First-principles data

Within DD-PBE0 on HSE06 geometries, the Ti-O pair (Ti_Si–O_i) in 4H-SiC in P63mc (4H, k site of the Si sublattice, charge state +1 with S = 1/2, near-Cs symmetry) is found to have a total net spin on carbon atoms of 0.73 electrons, a total net spin on oxygen atoms of 0.07 electrons, a total net spin on silicon atoms of 0.07 electrons and a total net spin on titanium atoms of 0.14 electrons.